{"compound": "monoclinic Zn2Au8Sc", "space_group": "C2/m", "method": "DFT-r2SCAN", "absorption of a small sphere in water (400 to 700 nm) [μm²/μm³]": 16, "absorption of a small sphere in water (700 to 1350 nm) [μm²/μm³]": 3.3}
{"compound": "Y4CS2", "space_group": "Cmmm", "method": "DFT-r2SCAN", "elastic constant (C11) [GPa]": 126, "elastic constant (C12) [GPa]": 48.7, "elastic constant (C13) [GPa]": 60.9, "elastic constant (C22) [GPa]": 167, "elastic constant (C23) [GPa]": 29.4, "elastic constant (C33) [GPa]": 171}
{"compound": "BaRh2GeAs", "space_group": "I4mm", "method": "DFT-r2SCAN", "volume [Å³/atom]": 21.6}
{"compound": "orthorhombic CuK2Cl2F2", "space_group": "Cmce", "method": "DFT-r2SCAN", "formation energy [eV/atom]": -2.12}
{"compound": "tetragonal PdNiTaTi", "space_group": "P4mm", "method": "DFT-r2SCAN", "interband ε2 (3 eV)": 17, "interband ε2 (5 eV)": 11}
{"compound": "SrC8", "space_group": "P6/mmm", "method": "DFT-r2SCAN", "resistivity times mean free path along worst axis [×10⁻¹⁶ Ω m²]": 78.1}
{"compound": "tetragonal AuPd2Ba4", "space_group": "I-42d", "method": "DFT-r2SCAN", "bulk modulus [GPa]": 26}
{"compound": "orthorhombic BiAg2SbS4", "space_group": "Imma", "method": "DFT-HSE06", "calculated band gap [eV]": 1.01}
{"compound": "monoclinic Al5Ag4", "space_group": "C2/m", "method": "DFT-r2SCAN", "reflectance (450 nm) [%]": 70, "reflectance (550 nm) [%]": 78, "reflectance (633 nm) [%]": 81, "reflectance (650 nm) [%]": 82}
{"compound": "monoclinic Mg6Y3Ca", "space_group": "P21/m", "method": "DFT-r2SCAN", "field gradient Vzz (Ca) [×10²¹ V/m²]": -0.86, "field gradient's asymmetry (Ca)": 0.13, "quadrupole coupling size (Ca) [MHz]": 0.853, "highest NQR line (Ca) [MHz]": 0.182}
{"compound": "cubic Cr3Ta3C", "space_group": "Fd-3m", "method": "DFT-r2SCAN", "elastic constant (C11) [GPa]": 484, "elastic constant (C12) [GPa]": 167, "elastic constant (C44) [GPa]": 149}
{"compound": "tetragonal Pt6PdTi", "space_group": "P4/mmm", "method": "DFT-r2SCAN", "field gradient Vzz (Ti) [×10²¹ V/m²]": -0.96, "field gradient's asymmetry (Ti)": 0.00, "quadrupole coupling size (Ti) [MHz]": 5.76, "highest NQR line (Ti) [MHz]": 1.23, "field gradient Vzz (Pd) [×10²¹ V/m²]": -2.97, "field gradient's asymmetry (Pd)": 0.00}
{"compound": "tetragonal SnCu5Ge", "space_group": "P4/mmm", "method": "DFT-r2SCAN", "wavelength (dip in reflectance) [nm]": 570, "reflectance (dip in reflectance) [%]": 41}
{"compound": "hexagonal Nb3Sb2S6", "space_group": "P63/mcm", "method": "DFT-r2SCAN", "resistivity times mean free path along worst axis [×10⁻¹⁶ Ω m²]": 58.8}
{"compound": "monoclinic C3H6Br2Cu2N6", "space_group": "P21/m", "method": "r²SCAN+rVV10 shifted to the HSE06 gap", "refractive index at long wavelengths": 1.87, "electronic permittivity": 3.48, "refractive index at 589 nm": 1.91, "birefringence at long wavelengths": 0.214, "birefringence at 589 nm": 0.231, "Abbe number": 28}
{"compound": "perovskite EuLiH3", "method": "DFT-r2SCAN", "net magnetic moment [μB/atom]": 1.40}
{"compound": "orthorhombic ReDy3O7", "space_group": "C2221", "method": "DFT-r2SCAN", "electron density of states mass [m_e]": 5.4, "effective density of conduction states at 300 K [per cm³]": 3.1e+20, "distance to the next conduction band of its spin [eV]": 0.63, "hole mass [m_e]": 3.1, "hole density of states mass [m_e]": 3.4, "effective density of valence states at 300 K [per cm³]": 1.6e+20}
{"compound": "triclinic C12H9ClN2O2Ru", "space_group": "P-1", "method": "r²SCAN+rVV10", "mean electron effective mass [m_e]": 6.20}
{"compound": "tetragonal Pd3IrTi8", "space_group": "P4/mmm", "method": "DFT-r2SCAN", "states at Fermi level with spin-orbit coupling [per eV per atom]": 0.57}
{"compound": "monoclinic VK2P2S7", "space_group": "C2/m", "method": "r²SCAN+rVV10 shifted to the HSE06 gap", "refractive index at 589 nm (at 19° from a)": 2.14, "refractive index at 589 nm (along b)": 2.41, "refractive index at 589 nm (at 39° from c)": 2.58}
{"compound": "tetragonal SrH2Br4", "space_group": "I-42d", "method": "r²SCAN+rVV10", "mean electron effective mass [m_e]": 1.30}
{"compound": "tetragonal CoMoV2", "space_group": "P4/mmm", "method": "DFT-r2SCAN", "shear modulus [GPa]": 102, "Young's modulus [GPa]": 264, "Poisson ratio": 0.30, "density [g/cm³]": 8.10, "hydrostatic bulk modulus [GPa]": 218, "universal anisotropy index": 0.05}
{"compound": "orthorhombic ZnCo6Ti5", "space_group": "Immm", "method": "DFT-r2SCAN", "plasma frequency [eV]": 2.77, "rms Fermi velocity [×10⁵ m/s]": 3.42, "resistivity times mean free path [×10⁻¹⁶ Ω m²]": 23.8, "lowest plasma frequency [eV]": 2.41, "highest plasma frequency [eV]": 3.03, "resistivity times mean free path along best axis [×10⁻¹⁶ Ω m²]": 19.8}
{"compound": "Ni4Pd5Ag", "space_group": "P4/mmm", "method": "DFT-r2SCAN", "field gradient Vzz (Ag) [×10²¹ V/m²]": -1.23, "field gradient's asymmetry (Ag)": 0.00}